{"formula": "KMg4SbBi2", "sg": "P4/mmm", "case": "ε = +2.4% along [001], all other strain components zero", "xc": "r2SCAN", "total energy per atom referenced to zero strain [meV atom⁻¹]": 1.979, "σ (uniaxial, tension positive) [GPa]": 0.811}